RPBE//rev-vdW-DF2 gives MoO$_{2}$I$_{2}$(g) + 3 HCOOH(g) → Mo(s) + 3 CO$_{2}$(g) + 2 H$_{2}$O(g) + 2 HI(g) (remark: this method missed its lab check, putting depositions too far uphill) a reaction energy without zero-point or thermal corrections of 0.47 eV, a Gibbs free energy of reaction at 200 °C and 1 bar partial pressure of each gas of -1.51 eV, a Gibbs free energy of reaction at 300 °C and 1 bar partial pressure of each gas of -1.87 eV and a Gibbs free energy of reaction at 400 °C and 1 bar partial pressure of each gas of -2.23 eV.

optB88-vdW//rev-vdW-DF2 gives the reaction Ru(dmbd)(CO)3(g) + 2 CH3CH(CH3)OH(g) → Ru(s) + 2 CH3C(CH3)O(g) + 2 CH3CCH(g) + 3 HCHO(g) (dmbd: 2,3-dimethylbutadiene) (remark: this method missed its lab check, putting depositions too far uphill) a reaction energy without zero-point or thermal corrections of 6.84 eV, a Gibbs free energy of reaction at 200 °C and 1 bar partial pressure of each gas of 3.09 eV, a Gibbs free energy of reaction at 300 °C and 1 bar partial pressure of each gas of 2.42 eV and a Gibbs free energy of reaction at 400 °C and 1 bar partial pressure of each gas of 1.75 eV.